Simulation summary

MoS2, sheet by HSE -> valence band maximum below the vacuum level 6.37 eV
BN, sheet by LDA -> valence band maximum below the vacuum level 6.16 eV
Te2Se (C2), (100) surface plane, film 14.4 angstroms in thickness by GGA-PBEsol -> valence band maximum below the vacuum level 4.67 eV
Al3GaInAs5 (R3m), (11-20) surface plane, film 4.1 angstroms in thickness by GGA-PBE -> valence band maximum below the vacuum level 5.43 eV